Relaxed structures from a DFT study of interstitial O near the interface of SiO2 on the polar faces of Al0.25Ga0.75N

They can include metastable forms and reference structures, such as a clean host or a free molecule. Learned potentials proposed many of the starting structures, and made any amorphous part.

A periodic cell (Al40Ga118H12N150O147Si66), relaxed in HSE06:
533
Lattice="11.0371 11.4701 0 -11.9201 11.4701 0 0.8757 -0.6175 24.9292" pbc="T T T"
H -7.759 14.22 0.012
N 2.308 8.862 0.445
N -2.966 7.18 0.478
N -3.421 18.661 0.498
N 1.857 20.304 0.458
N 0.211 6.419 0.621
N -6.85 11.051 0.598
N 4.627 11.08 0.611
N -2.052 4.164 0.688
N -6.045 7.933 0.684
N 5.433 7.951 0.728
N -2.536 15.632 0.676
N -5.733 16.389 0.662
N 5.817 16.37 0.746
N 2.861 17.191 0.727
N -0.28 17.912 0.713
N -0.705 9.571 0.837
N -3.688 10.323 0.848
N -1.112 1.131 0.948
N 1.039 3.365 0.898
N 7.785 10.331 0.86
N -10.049 11.862 0.904
N 1.45 11.904 0.874
N -1.549 12.609 0.934
N -4.702 13.383 0.863
N 6.791 13.384 0.882
N 0.591 14.873 0.861
N -1.17 21.029 0.865
N 3.273 5.678 0.952
N -7.803 14.122 1.024
N 3.702 14.178 0.969
Ga -3.43 5.413 1.247
Ga 1.91 7.055 1.25
Ga -1.145 7.7 1.18
Ga -7.378 9.29 1.221
Ga 4.096 9.316 1.233
Ga -3.925 16.877 1.213
Ga -1.624 19.177 1.246
Ga -0.296 4.704 1.324
Ga -4.244 8.512 1.302
Ga 7.23 8.525 1.328
Al -10.43 10.047 1.306
Al 1.064 10.083 1.289
Ga -5.124 11.559 1.349
Ga -8.174 12.284 1.342
Ga 3.31 12.334 1.334
Ga -0.781 16.169 1.339
Ga 1.481 18.497 1.274
Ga -2.458 2.404 1.418
Al 5.037 6.191 1.402
Al -1.984 10.855 1.431
Ga 6.357 11.567 1.369
Ga -2.915 13.868 1.404
Ga 2.347 15.451 1.434
Al 4.589 17.646 1.375
Al 0.583 1.633 1.493
Al 9.486 10.854 1.454
Al 0.149 13.134 1.463
Ga -6.025 14.662 1.455
Ga 5.477 14.653 1.507
Ga 2.769 3.885 1.556
N -3.434 5.452 3.237
N -1.183 7.713 3.177
N -7.367 9.219 3.223
N 4.112 9.235 3.231
N 1.112 9.989 3.201
N -3.898 16.919 3.217
N -1.646 19.187 3.222
N 0.661 21.443 3.22
N -0.296 4.693 3.279
N 5.013 6.224 3.299
N 1.983 7.017 3.25
N -4.309 8.483 3.25
N 7.164 8.49 3.271
N -2.027 10.793 3.304
N 9.445 10.792 3.324
N -5.143 11.559 3.3
N 6.338 11.565 3.315
N -8.192 12.306 3.314
N 3.29 12.333 3.299
N 0.187 13.117 3.324
N -2.945 13.876 3.346
N -0.756 16.162 3.284
N 4.572 17.689 3.276
N 1.532 18.481 3.259
N 0.624 1.633 3.35
N 8.538 13.881 3.359
N -6.008 14.684 3.39
N 5.473 14.682 3.418
N 2.367 15.472 3.366
N 2.803 3.967 3.465
Ga -0.689 9.495 3.845
Ga -2.076 4.218 3.922
Al 3.265 5.744 3.922
Ga 0.177 6.481 3.871
Ga -2.947 7.225 3.876
Al -6.045 7.986 3.862
Al 5.427 7.994 3.876
Al 2.39 8.76 3.884
Ga -3.813 10.276 3.907
Ga 7.662 10.277 3.928
Ga -6.896 11.009 3.925
Ga 4.578 11.027 3.927
Ga -9.968 11.788 3.896
Ga 1.512 11.804 3.88
Ga -1.595 12.594 3.922
Ga 9.879 12.59 3.943
Ga 0.587 14.911 3.945
Ga -2.537 15.684 3.913
Al -5.6 16.443 3.925
Al 5.888 16.452 3.92
Al 2.826 17.222 3.909
Ga -0.275 17.949 3.877
Ga -3.409 18.685 3.891
Al 1.948 20.223 3.889
Ga -1.139 20.965 3.872
Ga 1.014 3.426 3.982
Ga -4.713 13.351 3.955
Ga 6.773 13.351 3.975
Ga -7.777 14.105 3.97
Ga 3.685 14.134 3.951
N 3.237 5.76 5.824
N 0.192 6.452 5.847
N -2.946 7.249 5.833
N -6.056 8.025 5.774
N 5.419 8.029 5.784
N 2.408 8.74 5.811
N -0.699 9.51 5.797
N -9.98 11.806 5.839
N 1.5 11.813 5.823
N -5.592 16.441 5.819
N 5.891 16.447 5.815
N 2.797 17.228 5.812
N -3.396 18.713 5.845
N 1.968 20.206 5.815
N -1.144 20.98 5.818
N 0.988 3.439 5.905
N -2.032 4.217 5.87
N -3.85 10.309 5.865
N 7.625 10.31 5.881
N -6.874 11.002 5.889
N 4.601 11.011 5.889
N -1.598 12.583 5.857
N 9.877 12.58 5.875
N -4.727 13.31 5.894
N 6.753 13.312 5.908
N -7.793 14.11 5.906
N 3.676 14.123 5.889
N 0.555 14.916 5.875
N -2.48 15.687 5.863
N -0.253 17.921 5.85
Al 1.931 6.984 6.423
Al -7.329 9.25 6.449
Ga 1.058 10.033 6.446
Ga -2.043 10.78 6.436
Ga -2.937 13.868 6.446
Al -0.737 16.166 6.447
Al 1.49 18.451 6.421
Ga 0.616 1.616 6.483
Ga 2.785 3.956 6.451
Al -0.294 4.7 6.46
Ga -3.393 5.469 6.509
Ga 5.016 6.249 6.502
Ga -1.169 7.745 6.451
Ga -4.296 8.508 6.485
Ga 7.178 8.506 6.497
Al 4.146 9.256 6.45
Ga 9.433 10.779 6.453
Al -5.149 11.557 6.477
Al 6.327 11.56 6.486
Ga -8.215 12.303 6.485
Ga 3.26 12.314 6.477
Ga 0.176 13.094 6.465
Ga 8.544 13.871 6.458
Ga -6.015 14.656 6.494
Ga 5.459 14.662 6.487
Ga 2.34 15.431 6.452
Ga -3.839 16.933 6.515
Ga 4.575 17.719 6.497
Ga -1.616 19.21 6.457
Ga 0.617 21.497 6.458
N -0.295 4.67 8.342
N 1.932 6.963 8.326
N -0.737 16.136 8.331
N 1.491 18.43 8.324
N 0.651 1.575 8.423
N 2.813 3.918 8.389
N -1.199 7.772 8.398
N -7.296 9.228 8.362
N 4.181 9.232 8.363
N 1.068 10.094 8.412
N -2.037 10.766 8.373
N 9.441 10.766 8.388
N -5.155 11.577 8.373
N 6.321 11.579 8.381
N -8.245 12.35 8.438
N 3.232 12.356 8.432
N 0.209 13.048 8.408
N -2.941 13.855 8.366
N 8.538 13.856 8.376
N -6.05 14.698 8.446
N 5.426 14.7 8.44
N 2.37 15.389 8.387
N -1.642 19.239 8.404
N 0.627 21.56 8.423
N -3.44 5.446 8.463
N 5.065 6.246 8.495
N -4.34 8.481 8.452
N 7.137 8.481 8.461
N -3.883 16.913 8.467
N 4.623 17.716 8.491
Ga 0.119 6.465 8.935
Ga 2.384 8.763 8.908
Al -7.801 14.145 8.935
Al 3.677 14.148 8.935
Ga -0.323 17.931 8.932
Ga 1.945 20.229 8.911
Ga 1.035 3.391 9.032
Ga -2.062 4.167 9.015
Ga 3.28 5.683 9.024
Ga -3.817 10.281 8.992
Ga 7.66 10.282 8.999
Ga -6.911 11.038 9.019
Ga 4.563 11.041 9.02
Al -9.963 11.836 9.044
Al 1.514 11.84 9.035
Ga -1.61 12.571 8.96
Ga 9.868 12.571 8.972
Ga -4.708 13.378 9.017
Ga 6.768 13.381 9.019
Ga 0.591 14.86 9.028
Ga -2.503 15.634 9.011
Ga 2.84 17.153 9.024
Ga -2.962 7.241 9.098
Al -6.05 8.006 9.143
Al 5.425 8.007 9.148
Ga -0.7 9.538 9.065
Al -5.597 16.422 9.135
Al 5.882 16.423 9.13
Ga -3.405 18.708 9.102
Ga -1.142 21.004 9.073
N 2.361 8.69 10.844
N -7.832 14.193 10.773
N 3.647 14.194 10.772
N 1.921 20.156 10.847
N -2.044 4.105 10.925
N 0.157 6.489 10.858
N -3.783 10.29 10.91
N 7.695 10.291 10.915
N -1.621 12.585 10.862
N 9.858 12.585 10.874
N -2.486 15.573 10.922
N -0.284 17.955 10.855
N 0.994 3.309 10.977
N 3.206 5.724 11.008
N -2.942 7.242 11.038
N -6.945 11.019 11.007
N 4.531 11.021 11.008
N -9.929 11.854 10.995
N 1.548 11.856 10.988
N -4.664 13.382 10.965
N 6.814 13.384 10.967
N 0.55 14.777 10.974
N 2.765 17.191 11.008
N -3.384 18.711 11.041
N -6.132 8.076 11.135
N 5.345 8.078 11.139
N -0.652 9.578 11.064
N -5.606 16.401 11.097
N 5.875 16.4 11.092
N -1.092 21.047 11.072
Al 1.878 6.954 11.16
Al 1.436 18.42 11.162
Al 0.548 1.539 11.548
Ga -0.279 4.672 11.515
Ga 1.174 10.048 11.55
Ga -2.045 10.831 11.528
Ga 9.434 10.83 11.535
Ga -5.125 11.581 11.512
Ga 6.353 11.582 11.512
Ga -8.119 12.464 11.478
Ga 3.357 12.466 11.477
Al 0.104 13.006 11.544
Al -2.897 13.836 11.54
Al 8.581 13.839 11.545
Ga -0.723 16.141 11.515
Ga 2.75 3.892 11.642
Al -7.533 9.331 11.649
Ga -10.301 10.046 11.556
Ga -6.098 14.549 11.571
Ga 5.38 14.551 11.572
Ga 2.306 15.36 11.64
Ga -3.316 5.406 11.657
Ga -1.145 7.738 11.73
Ga -4.258 8.541 11.677
Ga 7.22 8.541 11.677
Al 3.943 9.332 11.652
Ga -3.759 16.875 11.657
Ga -1.586 19.205 11.732
Ga 4.972 6.216 11.796
Ga 4.534 17.686 11.791
O -6.837 13.468 13.03
O 4.637 13.468 13.031
O -8.777 9.722 13.106
O 2.7 9.713 13.107
O 0.236 0.951 13.164
H 2.807 3.79 13.165
H -0.94 7.855 13.249
O -0.214 12.405 13.155
O -2.604 13.601 13.229
O 8.874 13.607 13.236
H 2.358 15.25 13.164
O -0.543 16.618 13.25
O -0.1 5.146 13.251
O -4.994 11.392 13.281
O 6.495 11.399 13.281
H -1.377 19.316 13.251
O -2.786 5.253 13.373
O -3.958 8.918 13.446
O 7.532 8.921 13.443
O -3.229 16.725 13.373
O 4.968 6.061 13.625
O 4.539 17.521 13.62
O -2.407 11.04 13.721
O 9.083 11.045 13.714
Si -1.626 12.546 13.939
Si 9.858 12.555 13.941
Si -3.989 10.408 14.032
Si 7.501 10.412 14.026
Si -1.398 5.236 14.183
Si -1.842 16.707 14.183
Si -6.714 13.745 14.64
Si 4.766 13.742 14.642
O 2.839 19.163 14.65
O 3.267 7.691 14.678
Si -8.476 9.27 14.686
Si 3.008 9.272 14.69
O -5.545 14.887 14.787
O 5.939 14.882 14.784
O 4.391 10.042 14.93
Si 4.139 6.351 14.974
O -7.106 10.051 14.956
Si 3.702 17.82 14.961
O -8.192 14.174 15.139
O 3.293 14.18 15.15
O -1.311 4.002 15.218
O 3.004 5.215 15.244
O -1.392 6.548 15.168
O -1.755 15.467 15.211
O 2.56 16.69 15.225
O -1.835 18.013 15.176
O -0.847 1.458 15.475
O 6.928 10.48 15.549
O -1.286 12.925 15.47
O -4.566 10.475 15.555
O -6.304 12.49 15.557
O 5.17 12.482 15.556
O 1.159 3.228 15.687
O 0.718 14.697 15.672
Si 2.693 3.736 15.822
O -9.623 9.529 15.798
O 1.875 9.56 15.809
Si 2.248 15.215 15.813
O -3.727 5.58 15.898
Si -6.106 10.925 15.87
Si 5.384 10.916 15.855
O -4.169 17.044 15.901
Si -0.407 2.947 16.003
Si -0.847 14.415 15.995
Si -4.797 15.533 16.081
Si 6.683 15.536 16.075
O -6.431 6.558 16.332
O 5.052 6.554 16.34
Si -2.533 6.658 16.287
Si -2.979 18.124 16.292
O 8.624 8.249 16.525
O -2.839 8.254 16.528
O -0.564 9.656 16.649
O -3.775 14.47 16.74
O 7.702 14.474 16.74
O -1.017 21.106 16.656
Si 0.964 9.398 17.157
O -5.983 15.723 17.171
O 5.493 15.727 17.161
Si 0.514 20.847 17.152
O 2.986 3.769 17.388
Si -2.008 9.385 17.355
Si 9.454 9.375 17.357
O -6.575 10.602 17.375
O 4.923 10.564 17.355
O 2.522 15.271 17.381
O -0.852 3.045 17.569
O -2.877 10.728 17.638
O 8.597 10.727 17.639
O -1.288 14.517 17.561
Si 5.591 5.748 17.677
O -2.013 6.165 17.739
Si 5.15 17.223 17.667
O -2.46 17.64 17.747
O 1.074 7.941 17.905
O 0.634 19.398 17.915
Si -2.403 2.957 18.074
Si -2.839 14.427 18.071
O -10.047 10.525 18.213
O 1.432 10.54 18.229
O -4.558 6.269 18.494
O 6.918 6.265 18.504
Si 3.124 4.601 18.743
O 4.383 5.624 18.731
Si 2.686 16.078 18.746
O 3.948 17.099 18.729
O 1.816 5.533 18.937
Si -3.047 5.768 18.92
O -1.597 8.909 18.85
Si -6.536 11.031 18.933
Si 4.94 11.005 18.908
O -3.021 13.049 18.87
O 8.443 13.049 18.871
Si -3.49 17.235 18.93
O -2.069 20.363 18.854
Si -3.439 11.505 18.968
Si 8.029 11.503 18.967
O 1.391 17.014 18.988
O -2.891 4.156 19.065
O 4.044 12.347 19.098
O -3.326 15.624 19.063
O -5.009 11.41 19.197
O 6.458 11.405 19.196
O -7.419 12.375 19.164
Si 1.385 7.057 19.255
Si 0.944 18.538 19.281
Si -10.248 11.09 19.73
O 3.378 3.428 19.811
O -7.02 9.747 19.819
O 4.458 9.723 19.798
Si 1.254 11.082 19.76
O 2.942 14.888 19.794
O 2.069 1.174 19.91
O 2.626 7.787 19.983
O 1.682 12.623 19.991
O 2.167 19.292 20.018
Si -8.377 13.321 20.084
Si 3.159 13.315 20.069
Si -1.514 9.838 20.184
Si 9.944 9.83 20.18
O -0.279 10.866 20.18
O 11.182 10.852 20.153
O -2.565 6.49 20.276
O 0.109 6.888 20.263
O -2.807 10.782 20.273
O 8.657 10.781 20.275
O -3.005 17.948 20.291
O -0.339 18.365 20.276
Si -8.217 9.12 20.722
Si 3.274 9.076 20.706
O 2.141 10.221 20.795
O -9.343 10.276 20.79
Si -1.285 7.123 21.042
Si -1.732 18.594 21.056
O -1.425 8.713 21.317
O -1.879 20.185 21.322
O 3.952 13.376 21.47
O -7.73 13.334 21.56
O 5.331 11.22 22.135
O -6.068 11.325 22.122
O 3.631 8.6 22.228
O -7.852 8.693 22.253
O 5.585 4.468 22.435
O -1.372 6.459 22.549
O 2.795 5.051 22.597
Si -6.747 12.672 22.633
Si 4.827 12.662 22.599
O -1.814 17.949 22.572
Si 4.29 5.078 23.125
O 6.125 8.643 23.214
O -5.336 8.653 23.166
O 4.934 15.679 23.246
O 0.078 4.271 23.302
O 1.487 7.409 23.317
O -0.45 15.756 23.291
O 1.132 18.767 23.251
O -1.248 1.942 23.384
O -2.652 4.142 23.401
O -4.074 6.267 23.39
O 7.424 6.28 23.437
O -1.717 13.39 23.379
O 6.036 13.436 23.357
O -5.696 13.6 23.44
O -3.153 15.568 23.363
O 2.331 16.17 23.357
O 1.558 0.88 23.547
Ga 1.293 5.593 23.535
Ga -5.458 10.393 23.532
O 1.109 12.38 23.529
O 4.244 18.092 23.546
O 4.728 6.564 23.635
O -2.739 8.331 23.57
Si 2.69 8.421 23.556
O 8.733 8.354 23.575
O 2.075 9.929 23.648
O -1.135 10.355 23.635
Ga 6.024 10.387 23.56
O 10.34 10.364 23.642
O -3.709 10.912 23.591
O 7.766 10.92 23.595
Ga -4.977 15.347 23.557
Si 2.254 19.848 23.566
Si -2.512 6.742 23.668
O -9.504 9.847 23.701
O 3.689 12.218 23.744
Ga 6.61 15.211 23.724
Ga 0.761 17.029 23.687
Si -2.942 18.246 23.693
Si -1.223 3.485 23.802
Si -5.32 7.248 23.838
O -7.795 12.061 23.777
Si -1.729 14.937 23.784
Ga -0.194 0.605 23.898
Si 6.172 7.245 23.893
Ga -0.636 12.071 23.883
Si 3.779 16.555 23.855
Si -2.606 9.856 24.009
Si 8.871 9.874 24.022
Si 2.3 11.47 24.048
Si -9.218 11.389 24.079
O 4.175 4.314 24.623
H 0.122 9.056 24.747
H 1.992 2.697 24.81
H -3.84 12.743 24.769
H 7.627 12.735 24.788
H 1.497 14.231 24.767
H -0.341 20.515 24.776
H 4.66 13.593 24.885
